Calculated properties

MgZn3Se2Te2 in Cm, P incorporated on the Te sublattice (P_Te) (next to 2 Mg and 2 Zn), 25% P by GGA-PBEsol → calculated largest E_g near the Fermi energy 0.532 eV, calculated energy separation between the highest filled and lowest empty states 0.000 eV
HfSiO4 in I41/amd, Rh substituting for Hf, 1 in 8 by TASK → net spin magnetization integrated over the cell 0.998 μ_B, highest spin moment of any atom 0.663 μ_B
Li2UMo2O10 in P-1, neutral O vacancy defect (Vac_O) (site 2 of 5), 30-atom cell, from the pure elements by HSE (remark: doubtful: it includes the strain energy of another functional's geometry) → formation energy E_f 4.96 eV
MgScPd6 in P4/mmm, neutral Pd vacancy defect (Vac_Pd) (next to 8 Pd and 4 Sc), 32-atom cell by SCAN → N(E) within ~0.4 eV of E_F 0.749 states/eV per atom
(001)-oriented PtCu3Zn surface in C2/m, 16.5 Å film by r²SCAN → ⟨d_NN⟩ 2.527 angstrom, z_max − z_min of the slab's atomic positions 15.30 angstrom, smallest interatomic separation 2.471 angstrom
VPt7 in I4/mmm, (100) surface, 9.7 Å film by MEAM (force field) → surface energy 2.43 J m⁻²
TiZn6 in R-3m by HSE → N(E) within ~0.4 eV of E_F 0.355 states/eV per atom
NbW3S7Se in P3m1, neutral W vacancy defect (Vac_W) (site 1 of 3), 36-atom cell, from the pure elements by rev-vdW-DF2 → formation energy E_f 5.21 eV